Calculated properties

DFT-r2SCAN gives Al substituting for Ni at the Σ3 (111)[1-10] symmetric tilt grain boundary in CsCl-type NiAl (substituting for Ni 1.2 Å from the boundary plane, one antisite atom per 0.57 nm²) (remark: not checked against measurements) a segregation energy relative to a substitutional site in bulk NiAl (negative = favorable segregation) of -0.70 eV.